When recoil-free γ-ray resonance absorption by tin-119 in rhombohedral bismuth tin telluride (Bi6SnTe10) (R-3m) is calculated with r2SCAN+rVV10, the δIS (Sn, rel. to CaSnO3 or SnO2) is 3.52 mm/s, the Sn Mössbauer ΔEQ is -0.04 mm/s, the main component Vzz of the EFG tensor at Sn is 0.52 ×10²¹ V/m² and the electric field gradient asymmetry η at the tin nucleus is 0.00.